When a two-dimensional structure of Sb4STe5 in Cm, no. 8 (3 layers) is calculated with LDA (remark: doubtful), the IP is 4.55 eV.

We ran vdW-DF3-opt2 on a (100)-oriented Na2CdSiSe4 surface in I-42m, no. 121 (11.2 Å film) and found that its IP is 6.06 eV.

When the (001) surface of SnO2 in Pnma (5.6 Å film) is calculated with PBEsol+D3, the IP is 7.85 eV. Measurements on SnO2 (P42/mnm) find an ionisation energy of 8.6 eV.

When a (010)-oriented Ga2Ti2O7 surface in P21/c, no. 14 (14.7 Å film) is calculated with HSE06, the IP is 8.39 eV.

We ran HSE06 on a (11-20)-oriented delafossite ScCuO2 surface in R-3m, no. 166 (8.0 Å film) and found that its IP is 4.92 eV.

When a (11-20)-oriented NaRhS2 surface in P-3m1, no. 164 (7.2 Å film) is calculated with rSCAN, the IP is 4.83 eV.

When a (001)-oriented Sr4CaO5 surface in I4/m, no. 87 (7.6 Å film) is calculated with HSE06, the IP is 4.47 eV.

When a (100)-oriented AgZn2GaO4 surface in I-42m, no. 121 (9.6 Å film) is calculated with HSE06, the IP is 7.64 eV.

We ran rVV10 on a sheet of WMo3Se4Te4 in Cm (2 layers) (remark: doubtful) and found that its IP is 5.53 eV.

When a (010)-oriented rubidium triiodide surface in Pnma, no. 62 (13.1 Å film) is calculated with HSE06, the IP is 6.51 eV.

We ran MVS on a sheet of HfSTe in Pm (1 layer) (remark: doubtful: the cells may differ in a second way, such as a distortion that only some of them made, so their differences needn't come from the stated change) and found that its IP is 5.42 eV.

We ran HISS on a (110)-oriented SrAg2Te2 surface in C2/c, no. 15 (9.7 Å film) and found that its IP is 5.25 eV.